DFT results

hexagonal Mo1 Sn1 Te4 (No. 187) by rVV10 → formation energy from the elements -0.02 eV per atom
Sc2InAlN4 (Pm) by DFT-PBEsol (remark: doubtful) → directionally averaged hole effective mass (harmonic mean) 0.993 mₑ